Calculated properties

crystal	case	functional	remark	¹⁷O NMR quadrupolar coupling parameter C_Q [MHz]
amorphous InGaZnO_x (In/Ga/Zn molar ratio 1/3/2)	O atom (bonded to 3 Ga and 1 Zn at 1.93 to 2.09 Å), defect-free, melt-quenched sample 2	HSE06 on r2SCAN geometries	such values missed their lab check; a learned potential made the glass; the sign means little, as η is near 1	1.65
a-InGaZnO4 at a low density of 4.75 g/cm³	O atom (bonded to 2 Ga and 1 Zn; 2.82 Å from the defect) at an O vacancy (charge 0; the missing O was bonded to 1 In and 2 Zn; nearest metals In at 2.0 Å, Zn at 2.2 Å, Zn at 2.6 Å, Ga at 3.1 Å and Ga at 3.3 Å)	LAK on r2SCAN geometries	such values missed their lab check; a learned potential made the glass; includes a lasting rearrangement of the glass	4.11
amorphous InGaZnO_x (In/Ga/Zn molar ratio 1/1/4)	O atom (bonded to 1 Ga and 3 Zn; 3.52 Å from the defect) at interstitial H (charge +1; as a hydroxyl; nearest metals Zn at 2.5 Å, Zn at 2.5 Å, In at 2.6 Å, Zn at 2.7 Å and In at 2.7 Å)	HSE06 on r2SCAN geometries	such values missed their lab check; a learned potential made the glass; includes a lasting rearrangement of the glass	-3.99
amorphous In-Ga-Zn oxide (In:Ga:Zn = 1:1:2)	O atom (bonded to 2 In and 2 Zn at 1.95 to 2.21 Å), defect-free, quenched sample 6	r2SCAN with semicore states	such values missed their lab check; a learned potential made the glass	2.31